DFT results

Task: estimate the vdW-DF-C09 result for Fe$_{2}$Co$_{2}$Ni(001) surface (C2/m) (10.9-Å-thick slab).
Answer: electron work function 3.97 eV

Task: estimate the PBE result for ordered NiGe$_{0.5}$Si$_{0.5}$(010) surface (Pmc2$_{1}$) (5.6-Å-thick slab).
Answer: electron work function 4.15 eV